## BaSr2(PO4)2 (space group R-3m)
hybrid DFT (HSE06) results
calculated Eg: 7.3 eV

## BeCdGe2As4 (space group I-4), start: r²SCAN
GW (G0W0@r2SCAN) results
calculated Eg: 1.1 eV

## Ba₃AlP₃ (space group No. 64)
hybrid DFT (HSE06) results
calculated Eg: 1.4 eV

## Cd₂TeSe (space group No. 115)
HSEsol results
calculated Eg: 1.3 eV